Computed values

Formula; Space group; Functional; Softest cell-doubling zone-boundary phonon in r2SCAN (imaginary frequencies given as negative) [cm⁻¹]; Highest q = 0 phonon frequency from the analytic part of the r2SCAN dynamical matrix [cm⁻¹]; Frequency of the lowest-lying optic mode at the Brillouin-zone centre (r²SCAN, imaginary taken as negative) [cm⁻¹]; Mean phonon wavenumber at the r²SCAN level [cm⁻¹]; DFT-r2SCAN zero point energy [meV atom⁻¹]; Upper bound of the lowest-frequency phonon gap divided by its lower bound (r²SCAN including dispersion interactions, 1 without a gap)
SrPdPtAs2; P21/c; r2SCAN+rVV10, harmonic; 29; 231; 51; 126; 23.4; 1